Task: estimate the r²SCAN result for cesium interstitial in amorphous La<sub>2</sub>O<sub>3</sub> (charge +1, mean over cells) (remark: a learned potential made the glass).
Answer: Bader charge of Cs (at the start of migration) 0.77 e, net spin moment (at the start of migration) 0.0 μB, distance from Cs to its nearest atom (at the start of migration) 2.79 Å and strain energy of the glass (at the start of migration) -0.64 eV